First-principles data

the gas-phase dissociation Zn(NEtMe) → Zn + NEtMe / r2SCAN-D4//ωB97X-D3(BJ) (remark: not checked against measurements) / bond strength (BDE, 0 K): 0.46 eV
gas-phase dissociation Ru(acac)(CO) → Ru(acac) + CO, acac: acetylacetonato / r2SCAN-D4//ωB97X-D3(BJ) (remark: not checked against measurements; a ground state's spin is unsure) / bond strength (BDE, 0 K): 2.90 eV
gas-phase dissociation FeCp(SiH3)(CO)2 → FeCp(CO)2 + SiH3 / B2GP-PLYP-D3(BJ)//ωB97X-D3(BJ) (remark: not checked against measurements; the double hybrid and the other functionals disagree; spin-contaminated) / bond strength (BDE, 0 K): 3.43 eV
gas-phase dissociation SnMe2Br2 → SnMeBr2 + CH3 / PBE0-D3(BJ)//ωB97X-D3(BJ) (remark: not checked against measurements) / bond strength (BDE, 0 K): 2.75 eV